ωB97X-D3(BJ) run on gaseous SnHEt2⁻, singlet, anion of: diethylhydridotin finished: stockholder (Hirshfeld) charge on Sn = -0.14 e, Hirshfeld charge on the terminal H atom bonded to the central Sn = -0.19 e, Hirshfeld charge of each ethyl fragment = -0.33 e
LAK on r²SCAN geometries run on amorphous Ga-Zn oxide (Ga:Zn = 2:1), Ga atom (bonded to 4 O at 1.83 to 1.85 Å), defect-free, quenched sample 2 (remark: such values missed their lab check; a learned potential made the glass) finished: ⁷¹Ga quadrupolar coupling constant C_Q = 9.5 MHz
scalar-relativistic PBE0 run on isolated neutral Na–Au atom pair, lowest potential curve found, separated-atom asymptote set to zero (remark: not checked against measurements) finished: energy relative to the separated atoms at R = 0.6 Å = 722.6 eV, energy relative to the separated atoms at R = 0.7 Å = 425.6 eV, energy relative to the separated atoms at R = 0.8 Å = 260.9 eV, energy relative to the separated atoms at R = 0.9 Å = 164.6 eV, energy relative to the separated atoms at R = 1 Å = 105.8 eV, energy relative to the separated atoms at R = 1.1 Å = 68.44 eV
rev-vdW-DF2 run on CHOH(ads) → CH(ads) + OH(ads) on C54-phase TiSi2(111) with Si termination finished: dTS(C-O), breaking bond = 1.87 Å, imaginary frequency of the transition state (magnitude, rigid slab) = 368 cm^-1, total net Bader charge of the adsorbed species in the TS geometry = -1.58 e, ZPE(TS) − ZPE(reactant state) = -0.07 eV
r²SCAN+rVV10 run on single Ga atom on free-standing graphene with a C monovacancy whose 3 edge atoms are substituted by N, in its adsorbed configuration finished: net atomic charge of Ga from Bader analysis = 0.68 e, Ga magnetic moment (Hirshfeld) = 0.00 Bohr magnetons, total spin magnetic moment = 0 Bohr magnetons, minimum Ga–N distance = 2.11 Å
RPBE//rev-vdW-DF2 run on reaction Ru(cymene)(chd)* → Ru(cymene)* + chd* on Ru(0001), chd: 1,3-cyclohexadiene, cymene: p-cymene (remark: this method puts whole depositions too far uphill) finished: ΔE_rxn (species adsorbed separately) = -2.46 eV
r²SCAN+rVV10 run on AlMe3 adsorbed on bare α-Al2O3(1-102), intact molecule, surface coverage 0.82 nm^-2 finished: net Bader charge of the adsorbate = 0.03 e, adsorption-induced change in vacuum level, ΔE_vac = -0.16 eV
LAK on r²SCAN geometries run on Se-doped GaAs (F-43m, 8.1×10²⁰ cm⁻³, 3.7% of As sites substituted), neutral dopants in a periodic supercell, undoped r2SCAN lattice parameters, without SOC (remark: the same calculation in HSE06 missed its lab check; the Fermi level is uncertain; the sampled k-points may miss some valleys) finished: Fermi energy EF above the valence-band maximum (VBM) = 2.034 eV, doping-induced increase in optical bandgap = 0.664 eV
r²SCAN ΔSCF run on Ga-Zn-O in the amorphous phase (Ga:Zn at. ratio 5:1), Ga atom (with a share of the trapped electrons; neighbours O at 1.90, 1.98 and 1.98 Å; nearest metal Ga at 2.58 Å; 1.62 Å from the defect) at an O vacancy (charge 0; the missing O was bonded to 2 Ga and 1 Zn; nearest metals Ga at 1.6 Å, Ga at 1.8 Å, Zn at 2.5 Å, Ga at 3.0 Å and Ga at 3.3 Å) (remark: not checked against measurements; a learned potential made the glass) finished: Ga 2p XPS binding energy shift vs. the mean over Ga atoms in the defect-free film = -0.20 eV
ωB97M-V//ωB97X-D3(BJ) run on gas-phase dissociative ionization e⁻ + Hdmap → CH3CH(CH2)OH⁺ (rearranged) + NMe2 + 2 e⁻, parent molecule: 1-dimethylamino-2-propanol finished: thermodynamic threshold (T = 0 K) = 9.09 eV
RPBE run on a single Mo adatom at an A step (with a square microfacet) of Ir(111) finished: adsorption energy difference between the foot of the step and the terrace (step minus terrace, negative if the step is favored) = -1.310 eV
TASK on r²SCAN+rVV10 geometries run on 2H-MoSe2 (P63/mmc) with Re on 12.5% of the Mo sites (2.0×10²¹ cm⁻³), bulk layered crystal, periodic array of neutral dopants, at the undoped r2SCAN+rVV10 lattice, no spin-orbit coupling (remark: not checked against measurements) finished: energy of the conduction valley at 0.25 of the way from K to H relative to the band edge (undoped host) = 0.032 eV, depth of the valence valley at K below the valence band edge (undoped host) = 0.330 eV, change on doping in the depth of the valence valley at K below the valence band edge = -0.003 eV